compound; system; method; Ti(central)–N(leaving) bond length [Å]; imaginary-mode frequency ν_i (magnitude) [1/cm]
second transition state in the aqueous cleavage of the Ti-N bond of TiF3-NHTi(OH)3 (a cluster model of the oxidised surface of a nitride of Ti) by HF with H3O⁺; "3 further explicit waters, etchant at 1 mol/L, its parts already together, a path on which the metal first binds the new group; at this point: H transfer"; B3LYP-D4/C-PCM; 2.200; 126